DFT results

With optPBE-vdW, we obtain for CuGe4 [P3121] an electronic DOS in a window of about ±0.4 eV centered on the Fermi energy of 0.413 states/eV per atom.

With r2SCAN-L, we obtain for SrMg2Rh [R3m] an electronic DOS in a window of about ±0.4 eV centered on the Fermi energy of 0.509 states/eV per atom.

Calculations on Au substituting for Cu in Zr3PdCu2Al3 [P-62m] (1 in 12) with r2SCAN+SOC yield an electronic DOS in a window of about ±0.4 eV centered on the Fermi energy of 0.493 states/eV per atom.

Calculations on Li3CdTi4Al4Ga4 [Fmm2] with HISS yield an electronic DOS in a window of about ±0.4 eV centered on the Fermi energy of 0.271 states/eV per atom and a CdTiAlGa–LiTiAlGa mixing energy (Pmm2 endmembers as reference) of 15.22 meV per atom.

With DFT-PBEsol, we obtain for Mg11ZnSc [C2/m] an electronic DOS in a window of about ±0.4 eV centered on the Fermi energy of 0.446 states/eV per atom.

With BEEF-vdW, we obtain for the Pb_Zr defect in Sc2ZrN3 [P-3m1] (substitution level 1/4) an electronic DOS in a window of about ±0.4 eV centered on the Fermi energy of 0.189 states/eV per atom.

With optB88-vdW, we obtain for HfTaVC2 [R3m] an electronic DOS in a window of about ±0.4 eV centered on the Fermi energy of 0.453 states/eV per atom.

With MS-B86bl, we obtain for the neutral H_i defect in Ti2Si3 [Fmmm] (calculated in a cell of 30 atoms) an electronic DOS in a window of about ±0.4 eV centered on the Fermi energy of 0.344 states/eV per atom.

Calculations on the Ru_Ir defect (12-fold site) in Ir3Ge [I4/mcm] (16.7% Ru substitution) with r2SCAN+SOC yield an electronic DOS in a window of about ±0.4 eV centered on the Fermi energy of 0.760 states/eV per atom.

With HISS+SOC, we obtain for the Br_Se defect (site 1 of 3) in ordered NbWS2.5Se1.5 [P1] (substitution level 1/6) an electronic DOS in a window of about ±0.4 eV centered on the Fermi energy of 0.251 states/eV per atom.

Calculations on FeAlSi [I4mm] with TM yield an electronic DOS in a window of about ±0.4 eV centered on the Fermi energy of 0.207 states/eV per atom, a DOS spin polarization near EF of 56.40 % and a highest spin moment of any atom of 1.096 μB.

With DFT-r2SCAN, we obtain for Sc5TiRu6 [Cmmm] an electronic DOS in a window of about ±0.4 eV centered on the Fermi energy of 0.764 states/eV per atom.

With DFT (LDA), we obtain for Ca substituting for Mg in MgSc2CSn [P2/m] (1 in 6) an electronic DOS in a window of about ±0.4 eV centered on the Fermi energy of 0.222 states/eV per atom.

With optB88-vdW, we obtain for Cs substituting for Ba in BaSn2Ge2 [I4/mmm] (1 in 5) an electronic DOS in a window of about ±0.4 eV centered on the Fermi energy of 0.385 states/eV per atom.

Calculations on Y2Co2Ga [C2/c] with r2SCAN+rVV10 yield an electronic DOS in a window of about ±0.4 eV centered on the Fermi energy of 0.749 states/eV per atom, a DOS spin polarization near EF of -20.70 % and a highest spin moment of any atom of 0.809 μB.

Calculations on the neutral Te_Ag defect in AgCuSnTe3 [P21/m] (calculated in a cell of 24 atoms) with DFT-HSE06 (remark: doubtful: the cells may differ in a second way, such as a distortion that only some of them made, so their differences needn't come from the stated change) yield an electronic DOS in a window of about ±0.4 eV centered on the Fermi energy of 0.355 states/eV per atom.